We ran PET-OMat-S (machine-learned potential) on AuCuZr₂ (space group #25) and found that its lowest zone-center optical phonon frequency (negative if imaginary) is 76.41 cm-1. We ran PBEsol on Al₂InLi₃Te₆ (space group #82) and found that its static dielectric constant ε_0 is 9.0. We ran WC on Au₂Sb (space group #225) and found that its DOS within ~0.2 eV of E_F is 0.330 states/eV per atom and its average Fermi velocity is 8.536 10⁵ m/s. We ran optB86b-vdW on Ta₃W₅ (space group #229) and found that its computed bandgap is 0.00 eV. We ran PBEsol on CuF₆Ge (space group #2) (-0.5% isotropic strain within the (001) plane) and found that its magnetic moment is 0.12 μB per atom. When NSc₂Zr (space group #71) is calculated with r2SCAN+SOC, the volume per atom is 18.4 Å3/atom. When Ga₃P₃S₃Tl₂ (space group #6) is calculated with PBEsol, the directional harmonic mean hole mass ⟨1/m_h*⟩⁻¹ is 0.796 mₑ, the isotropic shear modulus μ (Hill approximation) is 18.47 GPa, the E_VRH is 48.61 GPa, the Poisson's ratio (Voigt–Reuss–Hill average) is 0.316 and the isotropic aggregate V_P is 3.624 km s⁻¹. We ran r²SCAN on barium gadolinium tantalum oxide (space group #225) and found that its volume per atom is 15.5 Å3/atom. We ran r²SCAN on LiI2 (space group P-1) and found that its volume per atom is 38.2 Å3/atom. When Cu₆NiZn (space group #123) is calculated with MACE-MPA-0 (machine-learned potential), the bulk elastic modulus is 130 GPa. We ran PBEsol on CsLaIn2I6 (space group R3) and found that its C13 is 8.10 GPa, its C33 is 10.77 GPa, its C44 is 3.89 GPa and its Poisson's ratio (Voigt–Reuss–Hill average) is 0.418. We ran HSE06 on AlMg₃Y₄ (space group #123) and found that its DOS within ~0.2 eV of E_F is 0.646 states/eV per atom. When Cd₄SSeTe₂ (space group #166) (at 1.5 gigapascals) is calculated with HSE06, the volume per atom is 24.2 Å3/atom. We ran HISS on RuNiCu2Al4 (space group Pmmm) and found that its DOS within ~0.2 eV of E_F is 0.211 states/eV per atom. When AlPt (space group #62) is calculated with PET-OMAD-S (machine-learned potential), the volume per atom is 15.1 Å3/atom. We ran PBEsol on ordered Mg₀.₄Zn₀.₆S (space group #119) and found that its lowest zone-center optical phonon frequency (negative if imaginary) is 55.78 cm-1, its direction-averaged optical dielectric constant is 5.239, its directionally averaged long-wavelength refractive index is 2.289 and its birefringence n_∥ − n_⊥ relative to the optic axis is -0.036.